Q: What does r²SCAN+rVV10 give for IrY₃I₃ (P2₁/m)?
A: The EFG Vzz (Ir) is -20.4 ×10²¹ V/m², the Ir-site field-gradient asymmetry parameter is 0.36, the magnitude of the Ir quadrupole coupling constant is 402 MHz and the max. NQR freq. (Ir) is 205 MHz.

Task: estimate the r2SCAN result for AgP2O6 (Cmcm) (at 600 K).
Answer: lattice contribution to the thermal conductivity parallel to a 1.8 W/(m K), lattice thermal conductivity along the b axis 2.0 W/(m K) and c-axis phonon thermal conductivity kph 4.7 W/(m K)

Q: What does r²SCAN + spin-orbit coupling give for AgRb₂AsS₄ (P1̄)?
A: The Seebeck coefficient along the most conductive principal axis at 900 K without doping is -863 uV/K, the Seebeck coefficient S of the undoped material at 900 K along the axis of second-highest conductivity is -462 uV/K and the undoped Seebeck coefficient along the third-best conducting direction at 900 K is -802 uV/K.

Q: What does r²SCAN+rVV10 with HSE06 band edges give for R3m InGaZnO4(11-20) on R-3m Bi2Te3(0001)?
A: The valence band offset of InGaZnO₄ with respect to Bi₂Te₃ is -1.28 eV and the conduction band offset of InGaZnO₄ with respect to Bi₂Te₃ is 1.62 eV.

Task: estimate the r²SCAN + spin-orbit coupling result for FeMnY₂ (R3m).
Answer: MAE/V 0.051 MJ/m³ and MCA energy 0.015 meV per magnetic atom

Q: What does r²SCAN+rVV10 shifted to the HSE06 gap give for RaTe₂ (C2/c)?
A: The α_dir(589 nm) is 31 per μm.

Task: estimate the r²SCAN+U result for RbCrS₂O₈ (P3̄) (600 K).
Answer: phonon frequency below which 50% of the heat is carried 93 1/cm and phonon frequency below which 90% of the heat is carried 1108 1/cm

In the lab, CuGaS2 (I-42d) shows a refractive index of 2.67 (chalcopyrite) and a size of the birefringence of 0.0057 (ne < no).
Task: estimate the r²SCAN with independent particles and G0W0's gap, at long wavelengths result for chalcopyrite CuGaS2 (I-42d) (on the r2SCAN structure).
Answer: refraction index 2.57 and optical birefringence 0.0160

Task: estimate the r2SCAN result for the 197Au Mössbauer spectrum of CaPd3Au2 (P6/mmm).
Answer: electric quadrupole splitting at the gold nucleus -2.51 mm/s, EFG Vzz (Au) -23.7 ×10²¹ V/m² and Au-site field-gradient asymmetry parameter 0.00

Task: estimate the r²SCAN + spin-orbit coupling result for p-type conduction in Pb₃La₅P (P6₃/mcm) (remark: The undoped crystal's own electrons and holes change the coefficient by 10 μV/K or more up to 10²⁰ per cm³ at 300 K, up to 10²¹ at 600 K and up to 10²¹ at 900 K, and the second set's often at heavier doping and lower temperature too. Those values, of which some even have their sign reversed, hang on the gap, and on giving electrons and holes the same relaxation time. r2SCAN can close a real gap).
Answer: thermoelectric power (TEP) at 300 K with doping of 1e+18 per cubic centimetre -47 uV/K and thermoelectric power (TEP) at 300 K with doping of 1e+19 per cubic centimetre -37 uV/K

Q: What does r²SCAN with HSE06 band edges give for a Ge interstitial in Bi₂GeO₅ (Cmc2₁)?
A: The (3+/0) defect level above the top of the valence band is 2.65 eV and the (3+/0) defect level below the bottom of the conduction band is 1.12 eV.

Task: estimate the r2SCAN result for RhYTeO₆ (P3̄1c).
Answer: polaron effective mass m*p (electron) 18 m_0

Task: estimate the r²SCAN with HSE06 band edges result for an O interstitial in PbSb2O6-type calcium metaantimonate.
Answer: classical barrier height Eb for radiationless electron capture at defect charge +1 0.47 eV

Q: What does r²SCAN+rVV10 give for AuCdFrS₂ (Cmme)?
A: The magnitude of the Au quadrupole coupling constant is 707 MHz and the max. NQR freq. (Au) is 363 MHz.

Task: estimate the r²SCAN+rVV10 result for the 197Au Mössbauer parameters of Au₃Rb₂CsP₂ (R3̄m).
Answer: electric quadrupole splitting at the gold nucleus -6.03 mm/s, EFG Vzz (Au) -56.8 ×10²¹ V/m² and Au-site field-gradient asymmetry parameter 0.06

Task: estimate the r²SCAN + spin-orbit coupling result for shandite-type In₂Co₃S₂.
Answer: MAE/V 0.018 MJ/m³ and MCA energy 0.0042 meV per magnetic atom

Task: estimate the r²SCAN + spin-orbit coupling result for Ni5Pd (Pmmn).
Answer: orbital moment of Pd for a-axis magnetisation 0.025 μ_B and local orbital moment on Pd for spin quantisation along the c axis 0.025 μ_B

Task: estimate the r2SCAN result for Zn₂PtSr (Pnma).
Answer: EFG Vzz (Pt) 31.9 ×10²¹ V/m² and Pt-site field-gradient asymmetry parameter 0.23

Q: What does r2SCAN give for a vacancy of O next to a vacancy of O in theta-Al2O3 (C2/m) (remark: v_O–v_O(+4) is lower with its parts further apart; v_O–v_O(+4) may not be converged)?
A: The complex binding energy (V_O•• + V_O•• -> (V_O–V_O)••••, positive = bound) is -1.35 eV.

Q: What does r²SCAN+rVV10 give for Rb2TlHgCl5 (Cmcm)?
A: The EFG Vzz (Hg) is 10.2 ×10²¹ V/m², the Hg-site field-gradient asymmetry parameter is 0.63, the magnitude of the Hg quadrupole coupling constant is 95.1 MHz and the max. NQR freq. (Hg) is 50.6 MHz.

Task: estimate the r2SCAN result for the 193Ir Mössbauer parameters of CmRhIr (Imma).
Answer: electric quadrupole splitting at the iridium nucleus -3.29 mm/s, EFG Vzz (Ir) -21.2 ×10²¹ V/m² and Ir-site field-gradient asymmetry parameter 0.17

Task: estimate the HSE06 + spin-orbit coupling result for CB electrons in zinc sulphide (P3m1).
Answer: thermoelectric power (TEP) at 900 K with doping of 1e+18 per cubic centimetre -431 uV/K, thermoelectric power (TEP) at 900 K with doping of 1e+19 per cubic centimetre -238 uV/K and thermoelectric power (TEP) at 900 K with doping of 1e+20 per cubic centimetre -88 uV/K

Task: estimate the r²SCAN + spin-orbit coupling result for Pt₂Rh₅Fe (I4/mmm).
Answer: MAE/V 1.34 MJ/m³ and MCA energy 0.94 meV per magnetic atom

Task: estimate the r2SCAN result for InPt₂Eu₂ (C2/c).
Answer: EFG Vzz (Pt) 28.3 ×10²¹ V/m² and Pt-site field-gradient asymmetry parameter 0.66

Task: estimate the r2SCAN result for Nb₂GdO₆ (P1̄).
Answer: shortest Nb–O distance 1.85 Å and shortest Gd–O distance 2.30 Å

Q: What does r2SCAN give for the 197Au Mössbauer spectrum of BaAu4Ge12 (Im-3)?
A: The electric quadrupole splitting at the gold nucleus is 1.12 mm/s, the EFG Vzz (Au) is 10.5 ×10²¹ V/m² and the Au-site field-gradient asymmetry parameter is 0.00.

Q: What does r²SCAN+rVV10 give for trigonal GeO₂(101̄1) covered by SrMg(110) (remark: this method failed a lab check: work of separation)?
A: The work of separation per unit area is 2.62 J m⁻².

Q: What does r²SCAN + spin-orbit coupling give for Al₃InTe₄ (P6₃mc) (remark: The undoped crystal's own electrons and holes change the coefficient by 10 μV/K or more up to 10¹⁸ per cm³ at 900 K, and the second set's often at heavier doping and lower temperature too. Those values hang on the gap, and on giving electrons and holes the same relaxation time. r2SCAN usually makes a gap too narrow. HSE06 gives these bands a gap of 1.27 eV)?
A: The undoped a-axis Seebeck coefficient at 600 K is -567 uV/K.

Q: What does r2SCAN give for InGaAs₂ with an AlO₁.₀₉N₀.₂₇ overlayer (remark: a learned potential made the glass; this method failed its lab check)?
A: The mass density of the insulator is 2.942 g/cm3 and the high-frequency dielectric constant of the insulator is 2.980.

Q: What does r2SCAN give for InScZnS₄ (Imma)?
A: The m* (hole polaron) is 0.98 m_0.

Q: What does r2SCAN give for the 197Au Mössbauer spectrum of CuAuGa (P42/mmc)?
A: The electric quadrupole splitting at the gold nucleus is 3.47 mm/s, the EFG Vzz (Au) is 32.3 ×10²¹ V/m² and the Au-site field-gradient asymmetry parameter is 0.28.

Q: What does HSE06 + spin-orbit coupling give for p-type conduction in β-gallium(II) sulfide (P6₃/mmc)?
A: The thermoelectric power (TEP) at 300 K with doping of 1e+21 per cubic centimetre is 30 uV/K.